Simulation summary

r2SCAN gives orthorhombic intermetallic Mg₂Pd₂In in Fdd2, No. 43 an ε2 at 0.5 eV excluding the intraband (Drude) term of 109, an ε2 at 0.75 eV excluding the intraband (Drude) term of 49, an ε2 at 1 eV excluding the intraband (Drude) term of 29, an ε2 at 1.25 eV excluding the intraband (Drude) term of 30, an ε2 at 1.5 eV excluding the intraband (Drude) term of 33 and an ε2 at 2 eV excluding the intraband (Drude) term of 19.

r2SCAN predicts that hexagonal intermetallic Mg₂RhGa₃ in P6₃/mmc, No. 194 has an ε2 at 3 eV excluding the intraband (Drude) term of 17 and an ε2 at 5 eV excluding the intraband (Drude) term of 9.6.